Q: What does rev-vdW-DF2 give for atomic S on the ferromagnetic Co(0001) surface (2.1 S atoms/nm², most stable site) (remark: this method missed its lab check on pure metals)?
A: The adsorption energy of S relative to H$_{2}$S(g) − H$_{2}$(g) (negative = exothermic) is -2.08 eV.

Q: What does ωB97M-V//ωB97X-D3(BJ) give for the gas-phase protolysis NiCl2 + CH3CH(CH3)OH → Ni(CH3CH(CH3)O)Cl + HCl (remark: this method missed its lab check on transition metals' reaction enthalpies)?
A: The 298 K reaction enthalpy is 53.0 kJ mol⁻¹, the ΔG$_{rxn}$ (100 °C, 1 bar) is 53.0 kJ mol⁻¹, the ΔG$_{rxn}$ (200 °C, 1 bar) is 53.3 kJ mol⁻¹, the ΔG$_{rxn}$ (300 °C, 1 bar) is 53.6 kJ mol⁻¹ and the ΔG$_{rxn}$ (400 °C, 1 bar) is 53.9 kJ mol⁻¹.

Task: estimate the r2SCAN+rVV10 result for CF$_{2}$ adsorbed on fluorinated wurtzite ZnO(0001), with 5.6 bridging F per nm² (coverage 0.92 per nm², intact) (remark: the slab has an unscreened polarization field; a bond of the surface opens).
Answer: surface distortion energy 1.72 eV, deformation energy of the adsorbate 0.68 eV, adsorbate-slab interaction energy, excluding deformation energies -4.71 eV, nonlocal vdW term of the adsorption energy -0.23 eV, zero-point energy change upon adsorption (ΔZPE) 0.09 eV and largest harmonic wavenumber of the adsorbed species 1165 cm-1

Task: estimate the G0W0@ωB97X-D3(BJ)//ωB97X-D3(BJ) result for gaseous GaH3(NH3) (name: amminetrihydridogallium) (remark: not checked against measurements).
Answer: E$_{B}$ of occupied level 2 (numbered from the HOMO, degenerate levels grouped) 12.3 eV, E$_{B}$ of occupied level 3 (numbered from the HOMO, degenerate levels grouped) 15.7 eV, E$_{B}$ of occupied level 4 (numbered from the HOMO, degenerate levels grouped) 18.5 eV, E$_{B}$ of occupied level 5 (numbered from the HOMO, degenerate levels grouped) 24.9 eV and E$_{B}$ of occupied level 6 (numbered from the HOMO, degenerate levels grouped) 29.7 eV

Task: estimate the r²SCAN result for interstitial N at the (011) twin boundary in NiSi with the MnP structure (one solute atom per 0.66 nm²) (remark: not checked against measurements).
Answer: Rice-Wang change in cleavage work per impurity atom (negative when embrittling), impurity at its minimum-energy site on either cleaved surface -1.45 eV and work of separation with solute minus that without, per area (solute at the most stable site of either fracture surface) -0.35 J m⁻²

Q: What does HSE06-D3(BJ)//r2SCAN+rVV10 give for a neutral As atom on N's site in clean (11$\bar{2}$0)-oriented AlN surface (1.07 nm² cell) (remark: its k-points omit Γ, so the gap may be too wide)?
A: The calculated E$_{g}$,slab (surface states included), As in the outermost atomic layer is 4.25 eV, the slab HOMO w.r.t. the vacuum level, As in the top atomic plane is -6.33 eV, the lowest unoccupied level of the slab with As in the top atomic layer, relative to vacuum is -2.08 eV, the calculated HOMO–LUMO gap of the slab, surface states included, As in the second layer is 3.68 eV, the highest occupied level of the slab with As in the second atomic layer, relative to vacuum is -5.64 eV and the lowest empty level of the slab with As in the second atomic layer, with respect to the vacuum level is -1.96 eV.

Q: What does r²SCAN give for HfO$_{2}$:Be (Pca2₁, 3.12% cation-site substitution, 1.56% of O sites vacant for charge balance) ((001) film at +2% biaxial strain, one quasi-random Hf31BeO63 cell, uniform polarization reversal with the polar and spacer layers swapping roles) (remark: not checked against measurements)?
A: The polarisation switching barrier is 29.3 meV per formula unit, the energy of the switched state relative to the initial state, with the dopant sites unchanged is 7.8 meV per formula unit and the spontaneous polarisation along c, taken as half the switched charge is 37.5 μC/cm².

Task: estimate the PBEsol on HSE06 geometries result for $\mathrm{C_{Si}}$–$\mathrm{N_{C}}$ in 4H-carborundum (space group P6$_{3}$mc, hexagonal) (4H polytype, charge 0, spin 1/2, on the hexagonal site of C and the quasi-cubic site of Si, about Cs symmetry, nucleus: Si with 4 C at 1.87 to 1.90 Å, 2.66 Å from the atom with the most spin, mean of 2 alike).
Answer: net unpaired spin inside the atomic Voronoi polyhedron 0.038 electrons